{"compound": "otherwise H-passivated Si(001)-2×1 surface with Ge as the topmost atomic layer", "system": "reaction Cl* + H* → HCl(g) (recombinative desorption; both atoms leave one Ge atom) with both atoms from the first of two neighbouring top atoms that aren't dimerised (GeH-Cl and GeH-H), 2.36 nm² slab cell", "method": "transition-state theory on ωB97M-V//r²SCAN+rVV10 with a CCSD(T) cluster correction", "remark": "r2SCAN+rVV10 missed its lab check on barriers", "decadic logarithm of the kinetic constant for passing over the barrier, k in s⁻¹, at 400 °C": -1.7, "decadic logarithm of the kinetic constant for passing over the barrier, k in s⁻¹, at 600 °C": 1.9, "decadic logarithm of the kinetic constant for passing over the barrier, k in s⁻¹, at 800 °C": 4.2, "decadic logarithm of the kinetic constant for passing over the barrier, k in s⁻¹, at 1000 °C": 5.7}